Simulation summary

| Crystal | Case | Method | Remark | BE(Mo 3d5/2) relative to the Fermi edge with single-line experimental calibration [eV] | Mo 3d5/2 chemical shift referenced to the substrate's own Mo 3d5/2 line [eV] |
|---|---|---|---|---|---|
| Mo(110), with half a layer of O in threefold hollows (2×1) | surface Mo atom (bonded to O and 10 Mo, and to Cl of the adsorbate; 1.1 Å below the adsorbate-free surface's top heavy atom; one of 2 alike) beside the adsorbed product of the step MoO2Cl2 → MoO2Cl* + Cl*, coverage 0.89 per nm² | RPBE ΔSCF on r2SCAN+rVV10 geometries | its lab check passed, but had no case like this; the product may have lower forms | 228.04 | 0.15 |